Simulation summary

| Compound | System | Functional | Remark | Result |
|---|---|---|---|---|
| MoCp2Cl2 adsorbed on Mo(110) precovered with 11.4 Si per nm² | 1.75 nm² cell | RPBE//rev-vdW-DF2 | the same calculation in rev-vdW-DF2 missed its lab check on clean surfaces; the surface itself rearranges | adsorption energy (negative if bound) 0.15 eV |
| lone Co ad-atom on Rh(110) | - | GGA-PBEsol | - | energy change on exchange with a surface atom 0.110 eV |